First-principles data

crystal & symmetry & method & calculated bandgap [eV] \\
\hline
Bi7SbS12 & Pm & MS1 & 1.61 \\